First-principles data

| compound | symmetry | system | functional | remark | N(E) within ~0.2 eV of EF [states/eV per atom] |
|---|---|---|---|---|---|
| AgCuAu2Sn2 | Immm, #71 | (100) slab, thickness t = 6.0 Å | DFT (PBEsol) | doubtful | 0.286 |